DFT results

* K2Na2ThO4(0 0 1) slab in C2/m, thickness t = 14.2 Å: hybrid DFT (HSE06) mean nearest-neighbor separation 2.378 Å, z_max − z_min of the slab's atomic positions 12.49 Å, minimum interatomic distance 2.207 Å
* HfTiV2N4(11-20) slab in R3m, thickness t = 7.5 Å: DFT (r2SCAN) mean nearest-neighbor separation 1.997 Å, z_max − z_min of the slab's atomic positions 6.335 Å, minimum interatomic distance 1.867 Å
* MoSi2O6(0 0 1) slab in C2/c, thickness t = 4.9 Å: hybrid DFT (HSE06) mean nearest-neighbor separation 1.676 Å, z_max − z_min of the slab's atomic positions 4.986 Å, minimum interatomic distance 1.628 Å
* VTa2NbC4(11-20) slab in R-3m, thickness t = 6.2 Å: DFT (r2SCAN) mean nearest-neighbor separation 2.059 Å, z_max − z_min of the slab's atomic positions 4.731 Å, minimum interatomic distance 1.934 Å
* Y2AsSb in P63/mmc, (11-20) surface, 4.2 Å film: DFT (r2SCAN) mean nearest-neighbor separation 2.826 Å, z_max − z_min of the slab's atomic positions 2.829 Å, minimum interatomic distance 2.766 Å
* Ba2SrMg(1 1 0) slab in P4/mmm, thickness t = 9.2 Å: DFT (r2SCAN) mean nearest-neighbor separation 3.846 Å, z_max − z_min of the slab's atomic positions 6.200 Å, minimum interatomic distance 3.624 Å
* Nb3N2(0001) slab in R-3c, thickness t = 10.3 Å: DFT (r2SCAN) mean nearest-neighbor separation 2.077 Å, z_max − z_min of the slab's atomic positions 9.602 Å, minimum interatomic distance 1.983 Å
* Rh6NiAl5 in Cmmm, (010) surface, 18.8 Å film: DFT (PBEsol) mean nearest-neighbor separation 2.529 Å, z_max − z_min of the slab's atomic positions 16.98 Å, minimum interatomic distance 2.484 Å
* CoGaGe(1 0 0) slab in P4/nmm, thickness t = 11.8 Å: DFT (r2SCAN) mean nearest-neighbor separation 2.384 Å, z_max − z_min of the slab's atomic positions 10.35 Å, minimum interatomic distance 2.292 Å
* Pd4P(0 0 1) slab in I4_1/a, thickness t = 11.1 Å: DFT (r2SCAN) mean nearest-neighbor separation 2.276 Å, z_max − z_min of the slab's atomic positions 9.921 Å, minimum interatomic distance 2.216 Å
* NiAl2 in C2/m, (100) surface, 6.4 Å film: DFT (r2SCAN) mean nearest-neighbor separation 2.535 Å, z_max − z_min of the slab's atomic positions 4.720 Å, minimum interatomic distance 2.468 Å
* Pd3ZnIn2(1 0 1) slab in P4/mmm, thickness t = 6.0 Å: DFT (r2SCAN) mean nearest-neighbor separation 2.629 Å, z_max − z_min of the slab's atomic positions 4.993 Å, minimum interatomic distance 2.524 Å
* AuCu4(1 1 0) slab in I4/m, thickness t = 4.1 Å: DFT (r2SCAN) mean nearest-neighbor separation 2.488 Å, z_max − z_min of the slab's atomic positions 2.989 Å, minimum interatomic distance 2.471 Å
* Pd5Te(1 0 0) slab in Cmmm, thickness t = 8.1 Å: DFT (r2SCAN) mean nearest-neighbor separation 2.701 Å, z_max − z_min of the slab's atomic positions 6.266 Å, minimum interatomic distance 2.655 Å
* hexagonal La2O2S(11-20) slab, thickness t = 6.0 Å: DFT (r2SCAN) mean nearest-neighbor separation 2.436 Å, z_max − z_min of the slab's atomic positions 4.188 Å, minimum interatomic distance 2.264 Å
* CeTi2O6(11-20) slab in P-31m, thickness t = 7.6 Å: hybrid DFT (HSE06) mean nearest-neighbor separation 1.916 Å, z_max − z_min of the slab's atomic positions 6.845 Å, minimum interatomic distance 1.820 Å
* YPt4Ge, (001) film, about 14 Å thick (on the ordered crystal's own axes), with Sc for the outermost Y: DFT (PBEsol) mean nearest-neighbor separation 2.560 Å, thickness between the outermost atoms 11.38 Å, nearest-neighbour distance from a substitution site to the rest of the slab 2.629 Å
* Ni2GaGe2(1 0 0) slab in Pmmn, thickness t = 8.0 Å: DFT (r2SCAN) mean nearest-neighbor separation 2.397 Å, z_max − z_min of the slab's atomic positions 6.426 Å, minimum interatomic distance 2.303 Å
* Pd2P(1 1 1) slab in Fm-3m, thickness t = 19.6 Å: DFT (r2SCAN) mean nearest-neighbor separation 2.437 Å, z_max − z_min of the slab's atomic positions 17.58 Å, minimum interatomic distance 2.394 Å
* MgHg3S3Se in R3m, (11-20) surface, 6.3 Å film: DFT (r2SCAN) mean nearest-neighbor separation 2.478 Å, z_max − z_min of the slab's atomic positions 4.812 Å, minimum interatomic distance 2.385 Å
* CmAs(0 0 1) slab in Fm-3m, thickness t = 14.5 Å: DFT (PBEsol) mean nearest-neighbor separation 2.882 Å, z_max − z_min of the slab's atomic positions 11.75 Å, minimum interatomic distance 2.840 Å
* Y6CSe3S2(1 0 0) slab in C2/m, thickness t = 9.5 Å: DFT (r2SCAN) mean nearest-neighbor separation 2.624 Å, z_max − z_min of the slab's atomic positions 9.065 Å, minimum interatomic distance 2.408 Å
* BaCuBi in P-6m2, (11-20) surface, 6.9 Å film: DFT (r2SCAN) mean nearest-neighbor separation 2.861 Å, z_max − z_min of the slab's atomic positions 4.947 Å, minimum interatomic distance 2.568 Å
* CsTlF2 in C2/m, (010) surface, 8.3 Å film: hybrid DFT (HSE06) mean nearest-neighbor separation 2.507 Å, z_max − z_min of the slab's atomic positions 5.704 Å, minimum interatomic distance 2.306 Å